## TiPd2 (space group I4/mmm), W substituting for Pd, substituted fraction x = 1/18
DFT-r2SCAN results
substitution energy: 2.5 eV

## Ti2Nb5Mo (space group I4/mmm), Ta substituting for Nb (14-fold site), substituted fraction x = 1/20
DFT-r2SCAN results
substitution energy: 0.0 eV

## Hg2ZnTe3 (space group P3m1), In substituting for Hg (site 1 of 2), substituted fraction x = 1/8
DFT-PBEsol results
substitution energy: 0.2 eV

## TiAg2 (space group P6/mmm), Cd substituting for Ag, substituted fraction x = 1/18
DFT-HSE06 results
remark: doubtful: the cells may differ in a second way, such as a distortion that only some of them made, so their differences needn't come from the stated change
substitution energy: -0.5 eV

## CsMgTlCl6 (space group P312), Se substituting for Cl, 1 in 18
DFT-r2SCAN results
substitution energy: 2.5 eV

## La5PdCu2 (space group Fmmm), Au substituting for Pd, substituted fraction x = 1/4
DFT-HSE06 results
substitution energy: 0.1 eV

## YPt3P (space group Pm), As substituting for P, substituted fraction x = 1/6
DFT-PBEsol results
substitution energy: 1.1 eV

## ScCu5Sn2 (space group P4/mmm), Y substituting for Sc, 1 in 4
DFT-PBEsol results
substitution energy: 0.2 eV

## NbRuCo4 (space group F-43m), Ta substituting for Nb, 1 in 4
PET-OMat-S (machine-learned potential) results
substitution energy: -0.3 eV

## Magnéli phase Ti6O11, P substituting for O (site 1 of 11), substituted fraction x = 1/22
OFR2 results
remark: doubtful: it includes the strain energy of another functional's geometry
substitution energy: 6.3 eV

## roquesite (copper indium disulfide), Ca substituting for Cu, substituted fraction x = 1/8
DFT-r2SCAN results
substitution energy: -1.8 eV

## bismuth oxytelluride (Bi2O2Te) (space group I4/mmm), Sr substituting for Bi, substituted fraction x = 1/10
DFT-PBEsol results
substitution energy: -3.5 eV

## K2SiP2 (space group Ibam), Al substituting for Si, 1 in 6
DFT-PBEsol results
substitution energy: 0.2 eV

## L12-ordered Fe3Pt, W substituting for Pt, substituted fraction x = 1/8
DFT-r2SCAN results
substitution energy: 2.7 eV

## CuPbF6 (space group P-1), Ga substituting for Cu, 1 in 4
DFT-HSE06 results
substitution energy: -2.9 eV

## YScIn2N4 (space group P2_1/m), Zr substituting for Y, substituted fraction x = 1/4
DFT-PBEsol results
substitution energy: 0.6 eV

## GaAl4As3Sb2 (space group I-4m2), Sn substituting for Al (site 1 of 2), substituted fraction x = 1/20
MS0 results
remark: doubtful: it includes the strain energy of another functional's geometry
substitution energy: 1.6 eV

## In3N2P (space group Cc), As substituting for P, substituted fraction x = 1/6
DFT-PBEsol results
substitution energy: 0.2 eV

## magnesium telluride (MgTe) (space group R3m), As substituting for Te (site 1 of 3), substituted fraction x = 1/21
r2SCAN+D3(BJ) results
remark: doubtful: it includes the strain energy of another functional's geometry
substitution energy: 2.3 eV

## L12 Pt3In, Mo substituting for In, substituted fraction x = 1/8
optB86b-vdW results
remark: doubtful: it includes the strain energy of another functional's geometry
substitution energy: -0.2 eV

## BaCaPtAl (space group R3m), Sr substituting for Ba, substituted fraction x = 1/7
DFT-PBEsol results
substitution energy: -0.1 eV

## nickel monotelluride (NiTe) (space group R3m), S substituting for Te, substituted fraction x = 1/15
DFT (LDA) results
remark: doubtful: it includes the strain energy of another functional's geometry
substitution energy: -0.4 eV

## orthorhombic magnesium germanium nitride (space group Pna2_1), As substituting for N (site 2 of 2), substituted fraction x = 1/16
DFT-r2SCAN results
substitution energy: 2.8 eV

## tin monotelluride (SnTe) (space group Pnma), Ge substituting for Sn, substituted fraction x = 1/16
PET-MAD-S 1.6 (machine-learned potential) results
remark: doubtful: it includes the strain energy of another functional's geometry
substitution energy: 0.6 eV

## 5H-CaAlSi (space group P-6m2), Ti substituting for Ca (site 3 of 3), substituted fraction x = 1/15
vdW-DF2 results
substitution energy: 1.5 eV

## β-tantalum heminitride, Sc substituting for Ta, substituted fraction x = 1/18
DFT-HSE06 results
remark: doubtful: it includes the strain energy of another functional's geometry
substitution energy: -0.8 eV

## La2Pd4ZnAl3 (space group C222), Tl substituting for Al (4-fold site), 1 in 9
mBEEF results
remark: doubtful: it includes the strain energy of another functional's geometry
substitution energy: 0.8 eV

## Pb3CdS4 (space group Imm2), In substituting for Pb (5-fold site), substituted fraction x = 1/9
r2SCAN+rVV10 results
substitution energy: 0.4 eV

## Zr2WMo3 (space group R-3m), Nb substituting for W, 1 in 4
DFT-HSE06 results
substitution energy: 0.1 eV

## Ti3S5Te (space group P3m1), P substituting for Te, 1 in 4
vdW-DF-cx results
remark: doubtful: it includes the strain energy of another functional's geometry
substitution energy: 0.5 eV

## tetragonal germanium oxide, Ir substituting for Ge, substituted fraction x = 1/8
PET-OMat-S+D3(BJ) (machine-learned potential) results
substitution energy: 3.5 eV

## CaSi3 (space group I4/mmm), Bi substituting for Si (site 2 of 2), substituted fraction x = 1/48
DFT-HSE06 results
substitution energy: 0.7 eV